Relaxed structures from a DFT study of interstitial O at the Σ5 (310)[001] symmetric tilt grain boundary in diamond-cubic Si

They can include metastable forms and reference structures, such as a clean host or a free molecule. Learned potentials proposed many of the starting structures, and made any amorphous part.

A periodic cell (OSi144), relaxed in r2SCAN:
145
Lattice="5.4442 8.6081 0 -5.4442 8.6081 0 0 0 31.271" pbc="T T T"
Si -0.699 3.448 0.377
Si -0.704 12.063 0.362
Si -2.504 10.509 0.893
Si 2.944 10.505 0.889
Si -1.709 14.115 0.94
Si -1.71 5.491 0.975
Si -0.284 7.27 1.682
Si -0.262 15.872 1.66
Si 1.103 3.047 1.88
Si 1.106 11.666 1.856
Si -1.585 9.065 2.541
Si 3.893 9.056 2.516
Si 2.371 4.824 2.681
Si 2.379 13.407 2.734
Si 1.055 6.552 3.5
Si -0.214 10.723 3.531
Si 1.062 15.165 3.493
Si -0.214 2.101 3.572
Si 2.519 8.224 4.259
Si -2.974 8.252 4.306
Si -1.609 12.521 4.272
Si -1.61 3.877 4.354
Si -0.293 5.64 5.217
Si 1.22 9.917 5.183
Si -0.281 14.25 5.195
Si -4.304 9.915 5.303
Si -2.958 11.72 5.993
Si 3.795 7.346 6.071
Si -1.636 7.384 6.069
Si 2.489 11.664 6.096
Si -0.138 9.044 6.835
Si 1.079 4.766 6.929
Si 1.129 13.424 6.9
Si -0.266 0.423 6.996
Si -1.394 10.896 7.507
Si -2.999 6.517 7.826
Si 2.412 6.478 7.818
Si 3.809 10.765 7.822
O -2.323 10.094 8.556
Si -0.22 12.579 8.625
Si -0.286 3.894 8.666
Si 1.04 8.184 8.693
Si -4.519 8.052 8.786
Si 2.429 9.891 9.526
Si -1.689 5.582 9.565
Si -1.744 14.134 9.567
Si -3.255 9.713 9.817
Si 1.064 11.617 10.347
Si 0.983 3.001 10.433
Si -0.355 7.317 10.422
Si -0.434 15.829 10.482
Si 2.379 4.645 11.338
Si 3.727 9.039 11.296
Si 2.404 13.284 11.328
Si -1.711 8.999 11.406
Si -0.353 2.197 12.134
Si 0.984 6.372 12.125
Si -0.304 10.814 12.074
Si 0.977 14.959 12.154
Si 2.292 8.115 12.919
Si -3.16 8.075 12.995
Si -1.687 3.867 13.127
Si -1.662 12.462 13.102
Si -4.426 9.863 13.783
Si 1.023 9.874 13.763
Si -0.347 5.647 13.957
Si -0.35 14.244 13.973
Si -1.773 7.406 14.717
Si 3.669 7.425 14.666
Si -2.577 11.012 14.745
Si 2.856 11.019 14.764
Si -0.771 9.465 15.273
Si 4.666 9.47 15.285
Si 0.696 5.164 16.036
Si 0.694 13.771 16.052
Si 1.705 3.123 16.641
Si -2.94 6.7 16.6
Si 2.499 6.716 16.562
Si 1.694 11.728 16.657
Si 0.272 9.95 17.349
Si 0.281 1.346 17.351
Si -1.103 14.182 17.549
Si -1.092 5.555 17.556
Si -3.854 8.169 18.22
Si 1.59 8.167 18.208
Si -2.371 3.808 18.401
Si -2.373 12.426 18.393
Si -1.046 2.068 19.169
Si 0.238 6.51 19.225
Si -1.051 10.683 19.165
Si 0.231 15.121 19.227
Si 1.639 4.751 20.02
Si -2.457 8.988 19.973
Si 2.987 8.983 19.968
Si 1.637 13.361 20.019
Si 0.3 2.996 20.864
Si -1.113 7.32 20.938
Si 4.328 7.318 20.943
Si 0.3 11.604 20.86
Si -3.784 9.89 21.724
Si 1.661 9.889 21.719
Si -2.455 5.579 21.759
Si 2.99 5.576 21.761
Si -1.07 3.855 22.576
Si -5.167 8.198 22.618
Si 0.279 8.197 22.614
Si -1.068 12.46 22.576
Si -3.817 6.456 23.459
Si 1.628 6.455 23.459
Si -2.422 10.758 23.458
Si 3.022 10.757 23.456
Si 0.284 4.711 24.301
Si -1.062 9.058 24.341
Si 4.381 9.059 24.345
Si 0.286 13.318 24.299
Si 1.674 3.022 25.196
Si -2.442 7.331 25.155
Si 3.002 7.329 25.156
Si 1.675 11.63 25.195
Si -1.096 5.595 25.979
Si -1.094 14.199 25.978
Si 0.319 1.305 26.055
Si 0.32 9.911 26.051
Si -2.43 3.922 26.945
Si -3.78 8.16 26.899
Si 1.663 8.159 26.899
Si -2.429 12.528 26.945
Si 0.265 6.396 27.691
Si 0.268 15.003 27.688
Si -1.014 2.236 27.755
Si -1.014 10.837 27.751
Si -2.332 9.09 28.518
Si 3.111 9.097 28.515
Si 1.63 4.745 28.701
Si 1.631 13.351 28.703
Si -1.052 7.344 29.372
Si 4.394 7.352 29.36
Si 0.328 2.958 29.57
Si 0.326 11.563 29.562
Si -2.889 6.19 30.347
Si 2.552 6.206 30.329
Si -3.683 9.793 30.274
Si 1.758 9.791 30.273
Si -4.685 7.746 30.858
Si 0.749 7.75 30.873

A periodic cell (OSi144), relaxed in r2SCAN:
145
Lattice="5.4442 8.6081 0 -5.4442 8.6081 0 0 0 31.271" pbc="T T T"
Si -0.762 12.07 0.339
Si -0.757 3.444 0.367
Si -2.561 10.515 0.872
Si 2.874 10.506 0.89
Si -1.79 14.099 0.944
Si -1.762 5.489 0.973
Si -0.377 15.871 1.647
Si -0.336 7.273 1.669
Si 1.035 11.678 1.841
Si 1.041 3.045 1.871
Si -1.653 9.066 2.512
Si 3.786 9.056 2.541
Si 2.313 4.805 2.713
Si 2.313 13.413 2.726
Si 0.946 15.144 3.449
Si -0.305 2.114 3.546
Si 0.995 6.551 3.488
Si -0.294 10.738 3.512
Si -3.125 8.256 4.204
Si 2.41 8.232 4.315
Si -1.689 12.494 4.34
Si -1.686 3.881 4.361
Si -0.367 5.671 5.189
Si 1.078 9.946 5.213
Si -0.332 14.232 5.206
Si -4.395 9.929 5.257
Si -1.818 7.362 5.923
Si 3.76 7.339 6.08
Si 2.431 11.646 6.115
Si -3.106 11.73 6.056
Si -0.551 9.171 6.683
Si 1 4.834 6.926
Si 1.067 13.386 6.929
Si 5.161 9.024 6.966
Si -1.743 10.879 7.735
Si -3.001 6.485 7.798
Si 3.815 10.759 7.818
Si 2.501 6.398 7.858
O 0.091 8.479 7.999
Si -0.274 3.893 8.666
Si -4.37 8.166 8.696
Si -0.249 12.47 8.652
Si 1.269 8.007 9.007
Si -2.96 9.878 9.497
Si -1.631 5.601 9.562
Si 2.547 9.877 9.596
Si -1.599 14.147 9.596
Si 1.132 3 10.346
Si 1.134 11.591 10.347
Si -0.268 15.901 10.433
Si -0.243 7.211 10.594
Si 2.481 4.653 11.34
Si -1.601 9.042 11.258
Si 3.87 9.046 11.331
Si 2.464 13.288 11.303
Si -0.194 2.214 12.098
Si -0.214 10.802 12.075
Si 1.069 14.982 12.136
Si 1.087 6.304 12.256
Si -3.052 8.127 12.892
Si 2.391 8.106 12.926
Si -1.591 3.855 13.082
Si -1.57 12.452 13.095
Si -4.322 9.871 13.772
Si 1.104 9.856 13.758
Si -0.287 5.612 14.017
Si -0.276 14.257 13.95
Si -1.705 7.423 14.66
Si 3.745 7.423 14.68
Si 2.94 11.015 14.732
Si -2.49 11.018 14.753
Si -0.693 9.461 15.267
Si 4.751 9.47 15.264
Si 0.75 13.773 16.031
Si 0.743 5.147 16.077
Si 1.768 3.113 16.647
Si -2.893 6.721 16.553
Si 2.549 6.713 16.564
Si 1.761 11.731 16.626
Si 0.329 1.347 17.344
Si 0.333 9.957 17.341
Si -1.052 14.173 17.536
Si -1.062 5.572 17.556
Si -3.814 8.165 18.202
Si 1.632 8.167 18.205
Si -2.34 3.819 18.391
Si -2.327 12.428 18.398
Si -1.015 2.075 19.153
Si 0.265 6.521 19.224
Si -1.009 10.678 19.155
Si 0.267 15.123 19.214
Si 1.663 4.754 20.01
Si -2.428 8.99 19.96
Si 3.016 8.991 19.963
Si 1.659 13.358 20.01
Si 0.32 2.999 20.854
Si -1.094 7.321 20.934
Si 4.351 7.318 20.927
Si 0.321 11.604 20.858
Si -3.769 9.888 21.71
Si 1.677 9.888 21.714
Si -2.441 5.58 21.752
Si 3.004 5.582 21.753
Si -1.061 3.852 22.565
Si -5.158 8.199 22.607
Si 0.287 8.201 22.611
Si -1.063 12.459 22.566
Si -3.816 6.453 23.448
Si -2.421 10.759 23.45
Si 1.631 6.454 23.451
Si 3.025 10.759 23.453
Si 0.281 4.712 24.292
Si -1.068 9.056 24.333
Si 4.378 9.054 24.334
Si 0.28 13.319 24.292
Si -2.453 7.33 25.147
Si 1.663 3.018 25.186
Si 2.993 7.329 25.152
Si 1.663 11.627 25.188
Si 0.303 1.304 26.047
Si -1.112 5.589 25.967
Si 0.303 9.911 26.045
Si -1.11 14.195 25.97
Si -2.451 3.922 26.939
Si -3.804 8.155 26.889
Si 1.639 8.155 26.892
Si -2.454 12.527 26.937
Si -1.045 2.226 27.744
Si 0.232 6.395 27.684
Si -1.045 10.832 27.741
Si 0.24 15.003 27.683
Si -2.37 9.09 28.513
Si 3.075 9.092 28.513
Si 1.59 4.737 28.69
Si 1.6 13.35 28.697
Si -1.098 7.338 29.363
Si 4.349 7.338 29.356
Si 0.286 11.565 29.549
Si 0.28 2.955 29.56
Si -2.939 6.192 30.349
Si 2.495 6.196 30.324
Si -3.738 9.787 30.261
Si 1.71 9.789 30.264
Si -4.747 7.744 30.863
Si 0.699 7.748 30.86

A periodic cell (OSi144), relaxed in r2SCAN:
145
Lattice="5.4442 8.6081 0 -5.4442 8.6081 0 0 0 31.271" pbc="T T T"
Si -0.712 3.399 0.382
Si -0.714 11.993 0.377
Si -2.516 10.444 0.901
Si 2.923 10.457 0.902
Si -1.724 5.44 0.977
Si -1.715 14.037 0.975
Si -0.293 7.216 1.682
Si -0.256 15.797 1.655
Si 1.09 2.987 1.882
Si 1.071 11.598 1.899
Si 3.897 8.976 2.484
Si -1.6 9.005 2.556
Si 2.379 4.725 2.736
Si 2.357 13.354 2.733
Si 1.05 6.475 3.482
Si 1.046 15.109 3.512
Si -0.241 2.03 3.55
Si -0.241 10.642 3.596
Si 2.544 8.133 4.221
Si -1.659 3.777 4.343
Si -3.002 8.218 4.322
Si -1.648 12.422 4.401
Si -0.348 5.558 5.146
Si 1.244 9.776 5.178
Si -0.297 14.184 5.215
Si -4.345 9.891 5.301
Si -1.682 7.232 6.023
Si 3.796 7.296 6.064
Si 2.436 11.586 6.11
Si -3.128 11.737 6.114
Si -0.056 8.733 6.802
Si 0.971 4.826 6.927
Si 1.049 13.331 6.944
Si 5.151 9.011 6.971
O -0.873 10.09 7.132
Si -3.034 6.445 7.812
Si 2.443 6.436 7.817
Si 3.808 10.756 7.82
Si -1.862 11.08 7.944
Si -0.319 3.915 8.67
Si 1.107 8.113 8.722
Si -4.386 8.173 8.698
Si -0.313 12.633 8.743
Si 2.421 9.909 9.517
Si -1.7 5.6 9.573
Si -3.067 9.928 9.576
Si -1.681 14.288 9.621
Si 1.049 3.069 10.382
Si -0.334 7.321 10.416
Si 1.072 11.646 10.355
Si -0.325 15.998 10.447
Si 2.414 4.732 11.336
Si -1.667 9.089 11.27
Si 3.765 9.129 11.288
Si 2.408 13.322 11.329
Si -0.295 2.279 12.101
Si 0.998 6.422 12.14
Si -0.274 10.85 12.077
Si 1.004 15.028 12.133
Si -3.107 8.159 12.9
Si 2.33 8.165 12.902
Si -1.653 3.922 13.11
Si -1.634 12.509 13.088
Si -4.388 9.914 13.748
Si 1.054 9.913 13.758
Si -0.329 5.699 13.96
Si -0.324 14.297 13.95
Si -1.755 7.471 14.664
Si 3.691 7.464 14.656
Si -2.547 11.059 14.735
Si 2.895 11.059 14.743
Si -0.743 9.51 15.262
Si 4.704 9.505 15.255
Si 0.715 5.197 16.029
Si 0.716 13.803 16.025
Si 1.722 3.153 16.629
Si -2.924 6.745 16.554
Si 2.522 6.746 16.551
Si 1.72 11.76 16.636
Si 0.299 1.371 17.334
Si 0.297 9.98 17.339
Si -1.083 5.593 17.533
Si -1.082 14.201 17.53
Si -3.839 8.189 18.201
Si 1.606 8.189 18.2
Si -2.355 3.84 18.385
Si -2.355 12.448 18.382
Si -1.034 2.091 19.15
Si 0.249 6.53 19.212
Si -1.036 10.7 19.153
Si 0.248 15.137 19.211
Si 1.649 4.765 20.007
Si -2.443 9 19.959
Si 3.003 9 19.958
Si 1.649 13.373 20.009
Si 0.313 3.004 20.852
Si -1.104 7.327 20.929
Si 4.34 7.327 20.928
Si 0.312 11.613 20.853
Si -3.775 9.892 21.714
Si 1.669 9.892 21.712
Si -2.444 5.583 21.752
Si 3 5.582 21.751
Si -1.062 3.852 22.567
Si -5.156 8.195 22.609
Si 0.288 8.196 22.609
Si -1.063 12.46 22.569
Si -3.811 6.449 23.454
Si 1.633 6.449 23.453
Si -2.414 10.752 23.453
Si 3.03 10.751 23.45
Si 0.291 4.699 24.296
Si -1.059 9.046 24.339
Si 4.386 9.046 24.338
Si 0.291 13.307 24.296
Si 1.676 3.006 25.194
Si -2.437 7.313 25.154
Si 3.008 7.314 25.153
Si 1.677 11.612 25.191
Si -1.093 5.57 25.978
Si -1.094 14.178 25.977
Si 0.323 1.283 26.053
Si 0.324 9.891 26.052
Si -2.427 3.892 26.944
Si -3.782 8.132 26.899
Si 1.665 8.134 26.899
Si -2.429 12.504 26.948
Si 0.27 6.366 27.691
Si 0.265 14.972 27.692
Si -1.016 2.199 27.757
Si -1.017 10.808 27.754
Si -2.334 9.057 28.52
Si 3.111 9.057 28.523
Si 1.627 4.71 28.709
Si 1.626 13.313 28.701
Si -1.053 7.308 29.369
Si 4.386 7.303 29.374
Si 0.322 2.917 29.574
Si 0.322 11.524 29.569
Si -2.885 6.147 30.341
Si -3.692 9.745 30.276
Si 1.75 9.751 30.276
Si 2.547 6.153 30.359
Si -4.684 7.691 30.858
Si 0.742 7.708 30.878

A periodic cell (OSi144), relaxed in r2SCAN:
145
Lattice="5.4442 8.6081 0 -5.4442 8.6081 0 0 0 31.271" pbc="T T T"
Si -0.749 3.384 0.376
Si -0.747 12.003 0.384
Si -2.552 10.446 0.906
Si 2.898 10.447 0.916
Si -1.792 5.413 0.951
Si -1.759 14.048 0.976
Si -0.385 7.183 1.633
Si -0.327 15.827 1.686
Si 1.041 2.97 1.886
Si 1.056 11.603 1.887
Si -1.632 8.984 2.54
Si 3.808 8.993 2.572
Si 2.318 4.729 2.719
Si 2.322 13.364 2.743
Si 0.921 6.444 3.43
Si 1.014 15.132 3.51
Si -0.269 2.052 3.602
Si -0.25 10.618 3.553
Si 2.304 8.119 4.212
Si -3.012 8.216 4.33
Si -1.629 12.401 4.299
Si -1.676 3.823 4.367
Si -0.346 5.579 5.212
Si -0.316 14.114 5.155
Si 1.11 9.848 5.29
Si -4.23 9.991 5.286
Si 3.533 7.039 5.902
Si -1.672 7.32 6.077
Si 2.453 11.609 6.128
Si -2.921 11.702 6.109
O 4.411 8.323 6.329
Si 1.022 4.723 6.936
Si 1.06 13.354 6.924
Si -0.286 9.012 6.975
Si -0.054 0.728 7.116
Si 2.358 6.4 7.831
Si -3.033 6.474 7.815
Si -1.604 10.778 7.825
Si 3.831 10.886 7.902
Si -0.288 3.986 8.73
Si 1.077 8.175 8.699
Si -0.265 12.518 8.674
Si -4.308 8.209 8.772
Si 2.462 9.902 9.532
Si -1.671 5.672 9.589
Si -2.944 9.941 9.568
Si -1.659 14.213 9.554
Si 1.12 3.062 10.369
Si -0.297 7.372 10.441
Si 1.122 11.651 10.358
Si -0.306 15.943 10.422
Si 2.462 4.731 11.332
Si -1.613 9.124 11.314
Si 3.805 9.089 11.281
Si 2.452 13.333 11.326
Si -0.24 2.247 12.075
Si 1.039 6.421 12.134
Si -0.222 10.88 12.097
Si 1.032 15.022 12.131
Si -3.084 8.162 12.899
Si 2.362 8.163 12.906
Si -1.603 3.902 13.087
Si -1.601 12.521 13.099
Si -4.36 9.91 13.755
Si 1.094 9.915 13.765
Si -0.296 5.689 13.949
Si -0.295 14.306 13.957
Si -1.729 7.461 14.658
Si 3.716 7.467 14.664
Si -2.519 11.059 14.735
Si 2.932 11.062 14.742
Si -0.716 9.503 15.255
Si 4.73 9.507 15.26
Si 0.734 5.193 16.025
Si 0.735 13.803 16.03
Si 1.743 3.15 16.628
Si -2.904 6.744 16.552
Si 2.538 6.744 16.552
Si 1.742 11.759 16.63
Si 0.316 1.372 17.337
Si 0.314 9.98 17.335
Si -1.067 5.589 17.529
Si -1.068 14.198 17.53
Si -3.827 8.187 18.199
Si 1.616 8.186 18.199
Si -2.345 3.841 18.386
Si -2.345 12.448 18.384
Si -1.027 2.088 19.149
Si -1.027 10.696 19.149
Si 0.256 6.529 19.211
Si 0.256 15.138 19.211
Si 1.652 4.763 20.006
Si -2.438 9 19.959
Si 3.006 9 19.958
Si 1.652 13.371 20.007
Si 0.313 3.004 20.852
Si -1.105 7.324 20.926
Si 4.34 7.324 20.926
Si 0.312 11.612 20.852
Si -3.778 9.89 21.712
Si 1.666 9.889 21.71
Si -2.448 5.582 21.752
Si 2.996 5.582 21.752
Si -1.069 3.848 22.565
Si -5.164 8.195 22.608
Si 0.28 8.195 22.608
Si -1.07 12.457 22.566
Si -3.822 6.446 23.451
Si 1.621 6.447 23.451
Si -2.425 10.751 23.453
Si 3.019 10.751 23.451
Si 0.278 4.698 24.294
Si -1.073 9.043 24.337
Si 4.37 9.043 24.336
Si 0.277 13.307 24.296
Si 1.659 3.002 25.193
Si -2.455 7.313 25.153
Si 2.987 7.314 25.153
Si 1.659 11.61 25.19
Si -1.114 5.566 25.973
Si -1.118 14.176 25.973
Si 0.3 1.282 26.052
Si 0.303 9.89 26.053
Si -2.452 3.893 26.943
Si -3.808 8.13 26.895
Si 1.639 8.131 26.9
Si -2.451 12.501 26.947
Si 0.24 6.362 27.689
Si 0.233 14.974 27.688
Si -1.044 2.196 27.756
Si -1.042 10.802 27.757
Si -2.366 9.054 28.518
Si 3.077 9.059 28.527
Si 1.598 4.705 28.705
Si 1.587 13.311 28.693
Si -1.096 7.296 29.363
Si 4.353 7.305 29.371
Si 0.294 2.912 29.571
Si 0.291 11.521 29.576
Si -2.945 6.146 30.333
Si 2.514 6.152 30.35
Si -3.722 9.743 30.277
Si 1.718 9.743 30.289
Si -4.739 7.703 30.876
Si 0.702 7.696 30.866

A periodic cell (OSi144), relaxed in r2SCAN:
145
Lattice="5.4442 8.6081 0 -5.4442 8.6081 0 0 0 31.271" pbc="T T T"
Si -0.741 3.401 0.385
Si -0.743 11.997 0.376
Si -2.54 10.452 0.916
Si 2.899 10.452 0.906
Si -1.754 5.446 0.977
Si -1.786 14.026 0.951
Si -0.379 15.796 1.633
Si -0.321 7.224 1.687
Si 1.062 3.001 1.888
Si 1.046 11.584 1.886
Si 3.818 8.99 2.54
Si -1.632 8.998 2.573
Si 2.328 4.761 2.744
Si 2.324 13.343 2.72
Si 0.926 15.058 3.43
Si 1.021 6.53 3.51
Si -0.245 2.015 3.554
Si -0.263 10.665 3.602
Si -3.136 8.124 4.213
Si -1.622 3.799 4.3
Si 2.439 8.222 4.331
Si -1.67 12.436 4.367
Si -0.309 5.513 5.155
Si -0.341 14.191 5.212
Si -4.329 9.853 5.291
Si 1.219 9.996 5.287
Si -1.906 7.045 5.902
Si 3.777 7.324 6.078
Si -2.986 11.614 6.128
Si 2.529 11.707 6.109
O -1.036 8.334 6.329
Si 1.065 4.751 6.925
Si 1.027 13.335 6.936
Si 5.163 9.017 6.976
Si -0.05 9.341 7.117
Si -3.082 6.405 7.831
Si 2.417 6.479 7.816
Si 3.844 10.783 7.825
Si -1.608 10.892 7.903
Si -0.26 3.914 8.674
Si -4.362 8.18 8.7
Si -0.281 12.599 8.731
Si 1.14 8.212 8.773
Si -2.977 9.907 9.533
Si -1.655 5.609 9.554
Si 2.504 9.945 9.568
Si -1.666 14.284 9.59
Si 1.126 3.047 10.358
Si -0.302 7.339 10.423
Si 1.125 11.674 10.371
Si -0.292 15.984 10.441
Si -2.978 4.736 11.333
Si 2.456 4.728 11.327
Si -1.635 9.093 11.282
Si 3.835 9.127 11.314
Si -0.218 2.276 12.098
Si 1.036 6.417 12.132
Si -0.236 10.859 12.076
Si 1.043 15.033 12.134
Si -3.078 8.168 12.907
Si 2.364 8.165 12.899
Si -1.597 3.917 13.1
Si -1.599 12.514 13.088
Si -4.347 9.919 13.766
Si 1.088 9.913 13.756
Si -0.292 14.301 13.949
Si -0.291 5.702 13.958
Si -1.724 7.471 14.664
Si 3.719 7.465 14.658
Si -2.509 11.066 14.743
Si 2.929 11.062 14.735
Si -0.711 9.51 15.261
Si 4.732 9.507 15.256
Si 0.739 5.199 16.03
Si 0.738 13.805 16.026
Si 1.746 3.155 16.631
Si -2.902 6.748 16.552
Si 2.544 6.749 16.552
Si 1.747 11.762 16.629
Si 0.318 1.376 17.335
Si 0.321 9.984 17.338
Si -1.064 5.595 17.531
Si -1.063 14.201 17.53
Si -3.824 8.191 18.199
Si 1.622 8.191 18.2
Si -2.34 3.844 18.385
Si -2.341 12.453 18.386
Si -1.023 2.093 19.15
Si -1.023 10.701 19.15
Si 0.261 6.534 19.212
Si 0.26 15.142 19.212
Si 1.656 4.768 20.008
Si -2.434 9.005 19.958
Si 3.011 9.005 19.959
Si 1.657 13.375 20.007
Si 0.317 3.009 20.853
Si -1.099 7.329 20.927
Si 4.345 7.329 20.927
Si 0.317 11.616 20.853
Si -3.774 9.894 21.711
Si 1.671 9.895 21.712
Si -2.443 5.587 21.752
Si 3.001 5.587 21.753
Si -1.065 3.854 22.567
Si -5.159 8.201 22.608
Si 0.285 8.2 22.609
Si -1.064 12.461 22.566
Si -3.817 6.452 23.452
Si 1.628 6.452 23.452
Si -2.42 10.756 23.451
Si 3.024 10.756 23.454
Si 0.282 4.704 24.296
Si -1.068 9.049 24.336
Si 4.377 9.049 24.337
Si 0.283 13.311 24.295
Si 1.665 3.007 25.191
Si -2.452 7.32 25.154
Si 2.995 7.318 25.154
Si 1.665 11.616 25.194
Si -1.113 5.574 25.974
Si -1.109 14.18 25.974
Si 0.308 1.288 26.054
Si 0.305 9.896 26.052
Si -2.445 3.898 26.948
Si -3.8 8.137 26.901
Si 1.642 8.136 26.896
Si -2.446 12.507 26.944
Si 0.239 6.372 27.688
Si 0.246 14.976 27.689
Si -1.036 2.2 27.757
Si -1.038 10.81 27.756
Si -2.361 9.065 28.528
Si 3.084 9.06 28.519
Si 1.592 4.709 28.694
Si 1.603 13.319 28.706
Si -1.086 7.311 29.372
Si 4.354 7.303 29.364
Si 0.296 2.919 29.577
Si 0.3 11.527 29.571
Si 2.505 6.152 30.334
Si -3.721 9.749 30.289
Si 1.728 9.749 30.277
Si -2.924 6.158 30.35
Si -4.737 7.702 30.866
Si 0.712 7.709 30.877

A periodic cell (OSi144), relaxed in r2SCAN:
145
Lattice="5.4442 8.6081 0 -5.4442 8.6081 0 0 0 31.271" pbc="T T T"
Si -0.676 3.47 0.333
Si -0.692 12.052 0.374
Si 2.956 10.546 0.834
Si -1.684 5.496 0.949
Si -2.498 10.501 0.895
Si -1.697 14.1 0.966
Si -0.266 7.264 1.684
Si -0.261 15.879 1.651
Si 1.106 3.059 1.857
Si 1.113 11.651 1.875
Si 3.881 9.098 2.442
Si -1.565 9.059 2.54
Si -3.029 4.788 2.7
Si 2.388 4.798 2.721
Si 1.116 15.158 3.439
Si -0.218 2.115 3.535
Si 1.075 6.541 3.506
Si -0.214 10.708 3.57
Si 2.497 8.3 4.161
Si -2.952 8.242 4.297
Si -1.607 12.497 4.349
Si -1.623 3.864 4.361
Si -0.208 14.227 5.125
Si -0.28 5.616 5.224
Si -4.248 9.967 5.232
Si 1.138 9.877 5.284
Si 4.004 7.488 5.769
Si -1.66 7.319 6.074
Si 2.453 11.638 6.107
Si -2.944 11.685 6.111
Si -0.176 0.491 6.898
O 2.963 7.083 6.938
Si 1.056 13.363 6.926
Si 0.975 4.66 6.987
Si -0.265 8.99 6.983
Si -3.027 6.448 7.815
Si -1.629 10.736 7.816
Si 3.767 10.691 7.812
Si 2.162 6.312 8.114
Si -0.371 3.817 8.704
Si -4.404 8.143 8.679
Si -0.309 12.495 8.663
Si 0.913 8.13 8.842
Si 2.398 9.827 9.531
Si -3.024 9.865 9.522
Si -1.723 5.555 9.583
Si -1.715 14.123 9.664
Si 1.069 11.597 10.346
Si 1.066 2.983 10.366
Si -0.352 15.897 10.408
Si -0.437 7.282 10.526
Si 3.757 9.035 11.278
Si -1.739 9.06 11.324
Si 2.389 13.271 11.332
Si 2.39 4.636 11.393
Si -0.288 2.185 12.083
Si -0.294 10.807 12.074
Si 0.985 14.98 12.125
Si 0.984 6.359 12.163
Si -3.161 8.117 12.936
Si 2.315 8.111 12.905
Si -1.648 3.85 13.086
Si -1.647 12.448 13.129
Si -4.42 9.87 13.785
Si 1.039 9.865 13.752
Si -0.345 5.635 13.97
Si -0.342 14.258 13.952
Si -1.767 7.418 14.664
Si 3.678 7.426 14.662
Si 2.875 11.018 14.735
Si -2.56 10.999 14.76
Si -0.75 9.455 15.266
Si 4.674 9.472 15.279
Si 0.704 5.162 16.04
Si 0.707 13.783 16.028
Si 1.713 3.121 16.644
Si -2.932 6.719 16.562
Si 2.508 6.717 16.555
Si 1.712 11.739 16.628
Si 0.284 1.349 17.347
Si 0.294 9.957 17.336
Si -1.089 5.574 17.542
Si -1.089 14.183 17.532
Si -3.843 8.173 18.203
Si 1.605 8.173 18.2
Si -2.364 3.821 18.382
Si -2.359 12.431 18.386
Si -1.04 2.081 19.159
Si 0.246 6.52 19.214
Si -1.034 10.686 19.151
Si 0.243 15.124 19.211
Si 1.649 4.759 20.008
Si -2.445 8.993 19.957
Si 2.998 8.991 19.96
Si 1.647 13.365 20.006
Si 0.311 3.003 20.853
Si -1.103 7.327 20.928
Si 4.342 7.324 20.928
Si 0.311 11.608 20.85
Si -2.444 5.584 21.746
Si 3 5.583 21.749
Si -3.772 9.895 21.709
Si 1.671 9.893 21.712
Si -1.059 3.86 22.566
Si -5.154 8.201 22.603
Si 0.288 8.202 22.607
Si -1.058 12.465 22.564
Si -3.804 6.46 23.448
Si 1.637 6.459 23.449
Si -2.412 10.762 23.446
Si 3.034 10.762 23.447
Si 0.294 4.715 24.292
Si -1.054 9.062 24.334
Si 4.393 9.061 24.33
Si 0.298 13.322 24.287
Si -2.432 7.332 25.148
Si 3.013 7.332 25.143
Si 1.684 3.026 25.185
Si 1.685 11.633 25.186
Si 0.331 1.305 26.041
Si -1.085 5.596 25.974
Si 0.329 9.916 26.044
Si -1.081 14.203 25.966
Si -2.42 3.922 26.937
Si -3.771 8.161 26.893
Si 1.672 8.161 26.885
Si -2.417 12.533 26.931
Si -1.003 2.232 27.741
Si 0.279 6.399 27.685
Si -1.008 10.842 27.744
Si 0.275 15.004 27.682
Si -2.319 9.091 28.511
Si 3.119 9.092 28.502
Si 1.649 4.75 28.691
Si 1.638 13.352 28.696
Si -1.038 7.346 29.367
Si 4.397 7.346 29.358
Si 0.35 2.957 29.542
Si 0.327 11.568 29.558
Si 1.759 9.795 30.249
Si -2.882 6.195 30.336
Si 2.563 6.195 30.344
Si -3.671 9.792 30.266
Si -4.682 7.749 30.849
Si 0.764 7.75 30.874
